[PBEsol on r²SCAN geometries] Cu atom occupying an Ni site in amorphous Ni55W45, mean of the per-site values (remark: not checked against measurements; a learned potential made the glass; only 1 site gave a value; sites were chosen for an easy hop of the host's atom): binding energy to a neighbouring Ni vacancy (positive if they attract) = -0.15 eV, barrier to hop into a neighbouring Ni vacancy = 1.85 eV
[PBEsol on r²SCAN geometries] Al on Ni's site in amorphous Zr61Ni39, mean over sites (remark: not checked against measurements; a learned potential made the glass; some hops differ from the host atom's; only 2 sites gave a value; sites were chosen for an easy hop of the host's atom): binding energy to a neighbouring Ni vacancy (positive if they attract) = -0.13 eV